Computed values

- CaAgSb (space group P6_3mc): DFT-PBEsol incompressibility 59 GPa
- NiAs-type PtSn, +0.8% biaxial strain in the (11-20) plane: PET-OMAD-S (machine-learned potential) frequency of the lowest Γ-point optical mode (negative values denote imaginary frequencies) 78.22 1/cm
- CsRbKNaS2 (space group Pmm2): DFT-PBEsol mean atomic volume 31.2 Å³ per atom
- Gadox (Gd2O2S): DFT-HSE06 net spin moment 2.80 μB per atom